Calculated properties

Calculations on Ca₂LuRuO₆ [P4/mmm, #123] with SevenNet-l3i5 (machine-learned potential) (remark: without LO-TO splitting) yield a maximum zone-center phonon frequency (no LO-TO splitting) of 757 cm^-1.

With Stillinger-Weber (force field), we obtain for HgZnSSe [R3m, #160] (+3% (0001) biaxial strain, out-of-plane dimension fixed) (remark: without LO-TO splitting) a maximum zone-center phonon frequency (no LO-TO splitting) of 398 cm^-1.

With DFT (PBEsol), we obtain for Ba₃As₂Sb [P-62m, #189] (remark: without LO-TO splitting) a maximum zone-center phonon frequency (no LO-TO splitting) of 198 cm^-1.

With SevenNet-l3i5 (machine-learned potential), we obtain for ScMn₂B₆ [Immm, #71] (remark: without LO-TO splitting) a maximum zone-center phonon frequency (no LO-TO splitting) of 1001 cm^-1.

Calculations on rock-salt VN [Fm-3m, #225] with SevenNet-0 (machine-learned potential) (remark: without LO-TO splitting) yield a maximum zone-center phonon frequency (no LO-TO splitting) of 272 cm^-1.

Calculations on Co₄Zn₃Sn [I4/mmm, #139] with DFT-LDA (remark: without LO-TO splitting) yield a maximum zone-center phonon frequency (no LO-TO splitting) of 274 cm^-1.

With SevenNet-l3i5 (machine-learned potential), we obtain for CdCu₈ [I4/mmm, #139] (remark: without LO-TO splitting) a maximum zone-center phonon frequency (no LO-TO splitting) of 226 cm^-1.

With MACE-MPA-0 (machine-learned potential), we obtain for CaAuIn₃ [I4mm, #107] (remark: without LO-TO splitting) a maximum zone-center phonon frequency (no LO-TO splitting) of 161 cm^-1.

Calculations on Pd2CuSn [P4/mmm] (on the lattice of Pd2AgSn) with r2SCAN meta-GGA (remark: without LO-TO splitting) yield a maximum zone-center phonon frequency (no LO-TO splitting) of 165 cm^-1.

With PET-OMat-S (machine-learned potential), we obtain for Ba₃CaS₄ [P4/mmm, #123] (remark: without LO-TO splitting) a maximum zone-center phonon frequency (no LO-TO splitting) of 277 cm^-1.

With PET-OMat-S (machine-learned potential), we obtain for CaIn₄As₂ [C2/m, #12] (remark: without LO-TO splitting) a maximum zone-center phonon frequency (no LO-TO splitting) of 198 cm^-1.

Calculations on Ti₃MoCo₂Cu₂ [P4mm, #99] with SevenNet-l3i5 (machine-learned potential) (remark: without LO-TO splitting) yield a maximum zone-center phonon frequency (no LO-TO splitting) of 289 cm^-1.

Calculations on Cd₂Zn₃Te₅ [I-4m2, #119] with DFT (PBEsol) (remark: without LO-TO splitting) yield a maximum zone-center phonon frequency (no LO-TO splitting) of 192 cm^-1.

With HSE06 hybrid DFT, we obtain for CrCu7 [Fm-3m] (remark: without LO-TO splitting) a maximum zone-center phonon frequency (no LO-TO splitting) of 269 cm^-1.

With MACE-MPA-0 (machine-learned potential), we obtain for CrAlF₆ [R-3, #148] (remark: without LO-TO splitting) a maximum zone-center phonon frequency (no LO-TO splitting) of 641 cm^-1.

With PET-OMat-S (machine-learned potential), we obtain for Ag₂MgSnSe₂Te₂ [C2, #5] (remark: without LO-TO splitting) a maximum zone-center phonon frequency (no LO-TO splitting) of 259 cm^-1.